compound & case & theory & remark & homogeneous-switching coercive field from the path's steepest slope, forward [MV/cm] & intrinsic switching field from the maximum slope of the energy path, backward [MV/cm] \\
\hline
wurtzite GaN with Li on 2.08% of the cation sites and Ti on 4.17% of the cation sites & stress-free, one quasi-random Ga45Ti2LiN48 cell, uniform polarization reversal through the layered hexagonal structure & DFT (LDA) & the same calculation in r2SCAN+rVV10 missed its lab check; real films switch at far lower fields & 36.1 & 36.1 \\
polar orthorhombic (Pca21) Hf0.5Zr0.5O2 with Be on 3.12% of the cation sites and compensating vacancies on 1.56% of the O sites & (001) film at -2% biaxial strain, one quasi-random Zr16Hf15BeO63 cell, uniform polarization reversal through the tetragonal structure & r2SCAN+rVV10 & this method missed its lab check; real films switch at far lower fields & 13.8 & 8.2 \\
Sc,H-codoped polar orthorhombic Hf$_{0.5}$Zr$_{0.5}$O$_{2}$ (Pca2₁) with Sc on 3.12% of cation sites and H on 1.56% of anion sites & no applied stress, Zr$_{16}$Hf$_{15}$ScO$_{63}$H quasirandom supercell (one configuration), homogeneous reversal via polar-spacer layer interchange & r2SCAN+rVV10 & this method missed its lab check; another path to the same state is lower; real films switch at far lower fields & 17.8 & 16.7 \\
AlN (wurtzite), Zn content 16.7% and Si content 16.7% of cation sites & (0001) film with ε$_{xx}$ = ε$_{yy}$ = -2% in the film plane, one Al$_{32}$Zn$_{8}$Si$_{8}$N$_{48}$ SQS supercell, all dipoles reversed together via the layered hexagonal structure & r2SCAN+rVV10 & this method missed its lab check; real films switch at far lower fields & 54.4 & 56.0 \\
HfO$_{2}$ (polar orthorhombic Pca2₁) doped with Na on 6.25% of the cation sublattice and charge-balanced by vacancies on 4.69% of O sites & unstressed, one Hf$_{30}$Na$_{2}$O$_{61}$ SQS, uniform polarization inversion, SA-type oxygen displacement across the cation planes, Pbcm structure on the path & DFT (r2SCAN) & the same calculation in r2SCAN+rVV10 missed its lab check; real films switch at far lower fields & 24.8 & 19.8 \\
polar orthorhombic (Pca21) Hf$_{0.5}$Zr$_{0.5}$O$_{2}$ & (101)-oriented film at -1% epitaxial strain, biaxial, one Hf$_{16}$Zr$_{16}$O$_{64}$ special quasirandom structure, uniform switching in which polar layers become spacers and vice versa & DFT (LDA) & the same calculation in r2SCAN+rVV10 missed its lab check; real films switch at far lower fields & 15.2 & 16.5 \\
Hf$_{0.5}$Zr$_{0.5}$O$_{2}$ in the polar orthorhombic Pca2_1 structure with Sr replacing 3.12% of the cations and O vacancies on 1.56% (compensating) and 1.56% (uncompensated) of the O sites & cell relaxed to zero stress, single Zr$_{16}$Hf$_{15}$SrO$_{62}$ SQS, all units switched together via the tetragonal structure & DFT (PBEsol) & the same calculation in r2SCAN+rVV10 missed its lab check; real films switch at far lower fields & 9.7 & 7.7 \\
Pca2₁ ZrO$_{2}$ with Mg on 3.12% and Mo on 3.12% of the cation sites & cell relaxed to zero stress, single Zr$_{30}$MgMoO$_{64}$ SQS, all units switched together via the tetragonal structure & DFT (LDA) & the same calculation in r2SCAN+rVV10 missed its lab check; real films switch at far lower fields & 9.0 & 8.7 \\
polar orthorhombic (Pca21) ZrO2 with Ge on 3.12% of the cation sites and Ti on 3.12% of the cation sites & stress-free, one quasi-random Zr30GeTiO64 cell, uniform polarization reversal through the tetragonal structure & r2SCAN+rVV10 & this method missed its lab check; real films switch at far lower fields & 8.3 & 7.8 \\
HfO$_{2}$ (polar orthorhombic Pca2₁) doped with Y on 6.25% of the cation sublattice and charge-balanced by vacancies on 1.56% of O sites & (111) epitaxial film, biaxial strain of +3%, alloy modelled by one Hf$_{30}$Y$_{2}$O$_{63}$ SQS, spatially uniform switching by oxygen transit through the metal planes, via Pbcm & DFT (PBEsol) & the same calculation in r2SCAN+rVV10 missed its lab check; real films switch at far lower fields & 20.6 & 19.2 \\
Pca2₁ HfO$_{2}$ with La on 3.12% and V on 3.12% of the cation sites & unstressed, one Hf$_{30}$LaVO$_{64}$ SQS, uniform polarization inversion, SA-type oxygen displacement across the cation planes, Pbcm structure on the path & DFT (LDA) & the same calculation in r2SCAN+rVV10 missed its lab check; real films switch at far lower fields & 17.2 & 15.8 \\
polar orthorhombic (Pca21) HfO2 with Ba on 3.12% of the cation sites and W on 3.12% of the cation sites & stress-free, one quasi-random Hf30BaWO64 cell, uniform polarization reversal through the tetragonal structure & DFT (LDA) & the same calculation in r2SCAN+rVV10 missed its lab check; the tetragonal structure is distorted; real films switch at far lower fields & 16.7 & 17.5 \\
wurtzite Al0.75Sc0.25N with Si on 6.25% of the cation sites and compensating vacancies on 2.08% of the cation sites & (0001) film at +3% biaxial strain, one quasi-random Al32Sc12Si3N48 cell, uniform polarization reversal through the layered hexagonal structure & DFT (PBEsol) & the same calculation in r2SCAN+rVV10 missed its lab check; real films switch at far lower fields & 11.2 & 11.3 \\
ZrO$_{2}$ (polar orthorhombic Pca2₁) doped with Be on 3.12% of the cation sublattice and charge-balanced by vacancies on 1.56% of O sites & (111) epitaxial film, biaxial strain of -2%, alloy modelled by one Zr$_{31}$BeO$_{63}$ SQS, spatially uniform switching by oxygen transit through the metal planes, via Pbcm & r2SCAN+rVV10 & this method missed its lab check; real films switch at far lower fields & 18.9 & 11.5 \\